Task: estimate the PBEsol result for randomly distributed Sn_Si substitutional defects in CoSi₂ (cobalt silicide) in Fm3̄m (18% of Si sites, equivalent to 12.1 per 100 total lattice sites).
Answer: smallest nearest-neighbour separation between tin atoms 2.77 Å, minimum Sn–Co nearest-neighbor distance 2.38 Å, minimum Sn–Si nearest-neighbor distance 2.66 Å, smallest nearest-neighbour separation between cobalt atoms 2.83 Å, minimum Co–Si nearest-neighbor distance 2.16 Å and smallest nearest-neighbour separation between silicon atoms 2.46 Å

Q: What does PBEsol give for randomly placed Sn atoms on Ir sites in Ir in Fm-3m (5.8 per 100 lattice sites)?
A: The smallest nearest-neighbour separation between tin atoms is 2.92 Å, the minimum Sn–Ir nearest-neighbor distance is 2.66 Å and the smallest nearest-neighbour separation between iridium atoms is 2.64 Å.